{"formula": "B8P2As2Bi3Sb", "sg": "Pm", "xc": "PET-OMAD-S (machine-learned potential)", "ΔHf [eV/atom]": 0.39}
{"formula": "Hf2NbVN4", "sg": "Cm", "xc": "r2SCAN+D3(BJ)", "remark": "doubtful: it includes the strain energy of another functional's geometry", "ΔHf [eV/atom]": -1.61}